{"compound": "Ta3N5(001) [Cmcm]/BaAu2P4(111) [Fddd]", "method": "r2SCAN+rVV10", "shortest distance across [Å]": 1.69, "interface dipole [eV]": -0.24}
{"compound": "YF3(010) [Pnma]/C(110) [Fd-3m]", "method": "r2SCAN+rVV10", "shortest distance across [Å]": 2.68}
{"compound": "I41md TaP(101) on I-42d ZnSnSb2(110)", "method": "r2SCAN+rVV10", "remark": "this method failed a lab check: work of separation", "work of separation [J/m²]": 1.63}
{"compound": "Mo2C(010) [Pbcn]/TbMg(111) [Pm-3m]", "method": "r2SCAN+rVV10", "work of separation [J/m²]": 4.00, "shortest distance across [Å]": 2.20, "contact potential [eV]": 1.44}
{"compound": "Pb on Ge(110)", "method": "r2SCAN with HSE06 band edges", "electron barrier [eV]": 0.69, "hole barrier [eV]": -0.04, "lab value": "Pb on Ge: Schottky barrier for electrons = 0.38 eV (300 K, n-type; average where reported values spread)"}
{"compound": "bilayer La2TeI2", "method": "r2SCAN+rVV10", "work of separation [J/m²]": 0.207, "shear stiffness [GPa/nm]": 9.6, "gap between the layers' outermost nuclei [Å]": 3.323}
{"compound": "Cr(110)/Al-terminated 211 MAX-structured Ta2AlC(0001) interface", "method": "r2SCAN+rVV10", "work of separation [J/m²]": 3.66, "work of adhesion (at most twice the metal's surface energy) [J/m²]": 3.66, "spacing [Å]": 2.19}
{"compound": "VPd3 on GaAs(001)", "method": "r2SCAN with HSE06 band edges", "remark": "this method failed its lab check", "electron barrier [eV]": 0.64, "hole barrier [eV]": 0.58}